Calculations on an O atom (bonded to 2 In and 1 Ga; 2.82 Å from the defect) at interstitial H (charge +1; as a hydroxyl; nearest metals In at 2.4 Å, In at 2.5 Å, Ga at 2.6 Å, In at 2.8 Å and In at 3.0 Å) in amorphous phase of In-Ga-Zn-O with 2:1:1 cation stoichiometry with DFT-r2SCAN (remark: not checked against measurements; a learned potential made the glass; without the cell's charged background, about 0.2 eV higher per unit of positive charge; with the core hole its sign may differ) yield an initial-state O 1s binding-energy shift (relative to its element's mean in the defect-free film) of -0.02 eV and an initial-state O 1s binding-energy shift (relative to the same atom without the defect) of 0.06 eV.
Calculations on the reaction O-H* + Ta(NMe2)5 → O-Ta(NMe2)4* + HNMe2 (Ta(NMe2)5 = pentakis(dimethylamido)tantalum) at a full inhibitor layer of bis(dimethylamino)dimethylsilane (bound by SiMe2(NMe2)2 + H* → SiC4H12N* + C2H7N; 2.1 per nm²) on amorphous SiO<sub>2</sub> surface bearing 4.1 OH groups per nm² (1.45 nm² periodic slab, gas held at 10 Pa) with transition-state theory on r²SCAN+rVV10 (remark: not checked against measurements; an unconfirmed saddle; one patch of a glass that a learned potential made; the slab has a lower form; with estimated vibrations) yield a log10 of the net rate per site in s⁻¹, ignoring competing reactions (150 °C) of -11.9, a log10 of the net rate per site in s⁻¹, ignoring competing reactions (250 °C) of -10.7 and a log10 of the net rate per site in s⁻¹, ignoring competing reactions (350 °C) of -9.9.
Calculations on the gas-phase dissociation InMe2(NMe3) → InMe(NMe3) + CH3 with PBE0-D3(BJ)//ωB97X-D3(BJ) (remark: not checked against measurements) yield a bond dissociation energy at 0 K of 1.28 eV.
Calculations on an isolated pair of neutral Kr and Os atoms (lowest electronic state found, spin-unrestricted) with scalar-relativistic LDA (remark: unlike r2SCAN's) yield a net number of unpaired spins (0.35 Å apart) of 0.00 and a net number of unpaired spins (2.2 Å apart) of 2.
With RPBE ΔSCF on r²SCAN+rVV10 geometries, we obtain for a surface Ru atom (bonded to 9 Ru, and to O of the adsorbate; 1.2 Å below the adsorbate-free surface's top heavy atom) beside intact adsorbed CF3COOH on Ru(0001)-(2×2) with 0.25 ML of O in hcp sites (coverage 0.99 × 10¹⁴ cm⁻²) (remark: its lab check passed, but had no case like this) a core-level Ru 3d5/2 binding energy (from the Fermi level, calibrated to one measured line) of 279.75 eV and a core-level Ru 3d5/2 binding-energy shift (relative to the substrate's own line) of -0.25 eV.
With r²SCAN with half a core hole, we obtain for an O atom (neighbours Ga at 1.81 Å (which has 4 O), Zn at 1.89 Å (3 O), In at 2.08 Å (5 O)) in low-density non-crystalline InGaZnO<sub>4</sub> (mass density 5.24 g/cm³) (quenched, defect-free, sample ID 4, 1 eV broadening applied, energy calibrant: measured ZnO peak) (remark: not checked against measurements; a learned potential made the glass) a peak cross-section of the O K-edge absorption (1st of 2 peaks) of 1.11 Mb and a peak cross-section of the O K-edge absorption (2nd of 2 peaks) of 1.24 Mb.
Calculations on an isolated pair of neutral H and Au atoms (lowest electronic state found, spin-unrestricted) with scalar-relativistic r²SCAN yield a net number of unpaired spins (0.3 Å apart) of 0.00, a net number of unpaired spins (0.35 Å apart) of 0.00, a net number of unpaired spins (0.4 Å apart) of 0.00, a net number of unpaired spins (0.45 Å apart) of 0.00, a net number of unpaired spins (0.5 Å apart) of 0.00 and a net number of unpaired spins (0.6 Å apart) of 0.00.
Calculations on the step running along the [1-10] direction on the (110) facet of tantalum [Im-3m] (no reconstruction, monolayer-high, from the (9 9 -2) vicinal surface with 14.8 Å wide terraces) with LDA on rescaled PBEsol geometries (remark: such dipoles came out smaller than the few measured ones) yield a step dipole moment per period (positive if it lowers the work function) of 0.541 D.